First-principles data

## CH3-terminated α-cristobalite SiO2(101) (4.9 Si-CH3/nm²), O atom (bonded to C and Si of the surface) of reacted atomic O (turned into CH3O (with CH3 from the slab, on Si)), coverage 0.61 per nm²
HSE06 ΔSCF on r2SCAN+rVV10 geometries results
remark: its lab check passed, but had no case like this; other products may be lower
core-level O 1s binding energy (from the vacuum level of the adsorbate-free surface, calibrated to one measured line): 537.26 eV
core-level O 1s binding-energy shift (relative to the substrate's own line): 0.51 eV